The (010) surface of AgScTe2O8 (space group Cmmm) (10.7 Å thin film) was studied in HSE06, where its computed minimum direct band gap equals 1.119 eV. Within r2SCAN, the (010) surface of Al2SrBa2As4 (space group C2/m) (6.2 Å thin film) is found to have a computed minimum direct band gap of 0.646 eV. Within HSE12s+SOC, the (100) surface of TaCuRb2S4 (space group Fddd) (5.5 Å thin film) is found to have a computed minimum direct band gap of 1.159 eV. Within HSE06, GaSc3N4 (space group C2/m) is found to have a computed minimum direct band gap of 2.365 eV. Within r2SCAN+rVV10, ZrSi2O6 (space group C2/c) is found to have a computed minimum direct band gap of 5.688 eV. The (101) surface of AlTlPo2 (space group I4/mcm) (5.4 Å thin film) was studied in HSE06, where its computed minimum direct band gap equals 1.609 eV. A 2D sheet of ScSbS3 (space group P2_1/m) (layer count 2) was studied in HSE06+D3(BJ), where its computed minimum direct band gap equals 1.791 eV. Within HISS, the (010) surface of SnGeTe2 (space group Cm) (10.7 Å thin film) is found to have a computed minimum direct band gap of 0.933 eV. The (100) surface of AlIn2PAs2 (space group I-4m2) (4.2 Å thin film) was studied in r2SCAN, where its computed minimum direct band gap equals 1.997 eV. Within HISS, Ca4PbTe5 (space group I4/mmm) is found to have a computed minimum direct band gap of 1.869 eV. A (11-20) surface slab of CuScO2 (approx. thickness 10 Å, In instead of the outermost Sc) was studied in HSEsol, where its computed minimum direct band gap equals 2.099 eV. Within HISS, In4AlP2As3 (space group Cm) is found to have a computed minimum direct band gap of 1.466 eV and a hole effective mass (harmonic mean over directions) of 0.198 m_e.